Compound & Case & Theory & Remark & Result \\
\hline
Si(100)-(2×1), with one F on each dimer atom & etch step (*Si)GeF3 + F(g) → *Si• + GeF4(g) (F• breaking the last Ge-Si back bond, from the Ge side; once the site has reacted with 2 F2; Ge in place of the reacting Si atom), 1.18 nm² cell & r2SCAN+rVV10 & this method missed its lab check on barriers; no saddle was found; semilocal DFT tends to lower or remove radicals' barriers & activation energy from the initial state 0.00 eV \\
a-SiO$_{2}$ (4.1 OH/nm²) & reaction OH* + OctPO3H2 → C8H18O3P* + H2O (OctPO3H2 = octylphosphonic acid), 2.90 nm² supercell & r2SCAN+rVV10 & this method missed its lab check on barriers; one patch of a glass that a learned potential made; the slab has a lower form & reaction barrier from the adsorbed state 0.95 eV; energy of the transition state with respect to the separated reactants -0.85 eV \\